Computed values

- Sr₄PCl₅ (Immm): r2SCAN+rVV10 volume 29.9 Å3/atom
- Ca-Cu-In compound Ca₃Cu₂In₉ (Immm): r2SCAN volume 23.9 Å3/atom
- manganese neptunium bromide MnNpBr₅ (C2/c): r2SCAN+U volume 38.8 Å3/atom
- Tl2TbHoSe4 (P2/m): r2SCAN+rVV10 volume 28.4 Å3/atom
- La-Ag-Ga-Al compound La₂AgGa₄Al₃ (P4̄m2): r2SCAN volume 20.6 Å3/atom
- C₁₁H₉N₅O₆ (P1̄): r2SCAN+rVV10 volume 9.6 Å3/atom
- Sc-Co-Sn compound Sc₄CoSn (C2/c): r2SCAN volume 21.9 Å3/atom
- La-Ni-Sn compound La₃NiSn₇ (Amm2): r2SCAN volume 26.8 Å3/atom